DFT (r2SCAN) run on PrPtSn (No. 189) finished: colour CIELAB (L*) = 76, colour CIELAB (a*) = 6, colour CIELAB (b*) = 3, colour CIELAB (C*) = 7
DFT (r2SCAN) run on AgAu₃Sr₂Zn₄ (No. 115) finished: colour CIELAB (L*) = 88, colour CIELAB (a*) = -1, colour CIELAB (b*) = 2, colour CIELAB (C*) = 2
DFT (r2SCAN) run on Ir₄La₂MgSi₃ (No. 115) finished: colour CIELAB (L*) = 74, colour CIELAB (a*) = -2, colour CIELAB (b*) = -1, colour CIELAB (C*) = 2
DFT (r2SCAN) run on PdS₂V (No. 160) finished: colour CIELAB (L*) = 72, colour CIELAB (a*) = 1, colour CIELAB (b*) = -5, colour CIELAB (C*) = 5
DFT (r2SCAN) run on La2Cu3Zn5 (P-4m2) finished: colour CIELAB (L*) = 84, colour CIELAB (a*) = 2, colour CIELAB (b*) = 5, colour CIELAB (C*) = 6
DFT (r2SCAN) run on Ba₂CuNiP₂ (No. 187) finished: colour CIELAB (L*) = 65, colour CIELAB (a*) = -1, colour CIELAB (b*) = 11, colour CIELAB (C*) = 11
DFT (r2SCAN) run on MnRuTaZr (No. 99) finished: colour CIELAB (L*) = 79, colour CIELAB (a*) = -1, colour CIELAB (b*) = -2, colour CIELAB (C*) = 2
DFT (r2SCAN) run on Pd₅Sc₂Ti (No. 55) finished: colour CIELAB (L*) = 75, colour CIELAB (a*) = 0.00, colour CIELAB (b*) = 2, colour CIELAB (C*) = 2